Calculated properties

When Sn2SbVO6 (space group Pmm2) is calculated with DFT (PBEsol), the formation energy is -1.44 eV per atom.
We ran DFT (PBE) on C2HfSi (space group P63mc) and found that its hole mass (harmonic mean over directions) is 1.261 m_e.
We ran DFT (PBEsol) on La2FeAlO6 (space group P4/mmm) and found that its magnetic moment is 0.23 μB per atom.
When NiAl (space group C2/m) (+2% biaxial strain in the (010) plane) is calculated with SCAN (remark: doubtful: the average over energy may be far from the value at the Fermi level itself, and can even change the other way), the density of states within about 0.2 eV of the Fermi level is 0.499 states/eV per atom.
When O6RuSnSr2 (space group P4/mmm) is calculated with MACE-MPA-0 (machine-learned potential), the bulk modulus is 152 GPa.
When CClLaN2 (space group P21/m) (+4.5% biaxial strain in the (001) plane, other dimensions held) is calculated with DFT (PBEsol), the mean distance to the nearest neighbour is 1.865 Å, the shortest distance from La to its first shell of neighbours is 2.567 Å and the longest distance from La to its first shell of neighbours is 2.742 Å.
We ran DFT (PBEsol) on HfN5NbTi2Zr (space group Imm2) (+1% uniaxial strain along [010]) and found that its density of states within about 0.2 eV of the Fermi level is 0.401 states/eV per atom, its energy relative to the unstrained cell is 1.792 meV/atom and its uniaxial stress, positive in tension is 5.736 GPa.
We ran DFT (PBEsol) on AgAsClIn (space group P3m1) (+2% biaxial strain in the (0001) plane) and found that its volume is 27.9 Å³ per atom.
When AgW3 (space group P2/m) (+3% biaxial strain in the (010) plane, other dimensions held) is calculated with DFT (PBE), the density of states within about 0.2 eV of the Fermi level is 0.735 states/eV per atom, the energy relative to the unstrained cell is 46.03 meV/atom and the mean in-plane stress, positive in tension is 13.92 GPa.
We ran DFT (PBE) on MoO6W (space group P4/n) (-0.75% uniaxial strain along [100]) and found that its volume is 14.1 Å³ per atom.
We ran DFT-LDA on O5SbTa (space group Pmc21) (remark: doubtful: it includes the strain energy of another functional's geometry) and found that its formation energy is -2.33 eV per atom.
When AlCu2Pt (space group C2/m) (+1% uniaxial strain along [100]) is calculated with DFT (PBE), the volume is 13.6 Å³ per atom.
We ran DFT (PBEsol) on AlAsIn2Sb2 (space group F222) (-1.5% biaxial strain in the (001) plane) and found that its density of states within about 0.2 eV of the Fermi level is 0.406 states/eV per atom and its mean in-plane stress, positive in tension is -1.830 GPa.
When AgAlTe2 (silver aluminium telluride) (space group R-3m) is calculated with SevenNet-l3i5 (machine-learned potential) (remark: without LO-TO splitting), the highest zone-center phonon is 230 cm⁻¹.
We ran MACE-MPA-0 (machine-learned potential) on PbRu4Si3 (space group R3) (remark: without LO-TO splitting) and found that its highest zone-center phonon is 395 cm⁻¹.
We ran DFT (PBEsol) on MnSi2Ti (space group Pmn21) and found that its formation energy is -0.58 eV per atom.